Calculated properties

Task: estimate the PBEsol result for ScLuBaO4 [C2/m].
Answer: heat of formation -3.38 eV/atom

Q: What does r2SCAN give for BaLa2ZnS5 [I4/mcm]?
A: The heat of formation is -2.18 eV/atom.

Task: estimate the PBE result for Ni2WTaB2 [P2_1/m].
Answer: heat of formation -0.50 eV/atom

Task: estimate the r2SCAN result for sodium aluminium sulfate [C2/m].
Answer: heat of formation -2.01 eV/atom